r²SCAN gives the (231) surface of Zr3Se in P42/n an E_vac − E_F of 3.5 eV.
GGA-PBEsol predicts that the Mo2GaN (10-10) surface in P6_3/mmc has an E_vac − E_F of 4.7 eV.
r²SCAN gives the (112) surface of Nb5Si3 in I4/mcm an E_vac − E_F of 3.7 eV.
r²SCAN gives the TiNb2B4 (101) surface in Immm an E_vac − E_F of 4.1 eV.